DFT-r2SCAN run on diamond-cubic Ge (Fd-3m), Li_i-Al_Ge complex, at the measured lattice, charge 0, C3v symmetry, local vibrational mode: the 2nd highest of 4, 2-fold degenerate finished: fraction of the mode's kinetic energy localized on the defect's Li atom = 0.72, fraction of the mode's kinetic energy localized on the defect's Al atom = 0.08, largest single-atom fractional contribution to the mode kinetic energy among the 3 Ge neighbors 2.55 Å away from the Li of the defect = 0.04, squared amplitude of the normalized mass-weighted eigenvector on a Ge atom 2.55 Å from the defect Li, 2nd largest of 3 such values = 0.04, kinetic energy fraction of the mode localised on the 3rd largest contributor of the 3 Ge neighbours at 2.55 Å from the defect Li = 0.04